Calculated properties

Task: estimate the r2SCAN result for a Zn atom (bonded to 5 O; 3.94 Å from the defect) at an O vacancy (charge 0; the missing O was bonded to 2 In and 1 Zn; nearest metals In at 1.8 Å, In at 1.8 Å, Zn at 2.9 Å, Zn at 3.4 Å and Ga at 3.6 Å) in amorphous-phase InGaZnO4 (remark: such values missed their lab check; a learned potential made the glass).
Answer: nuclear quadrupole coupling constant C_Q of ⁶⁷Zn -18.4 MHz and electric-field-gradient (EFG) asymmetry η 0.77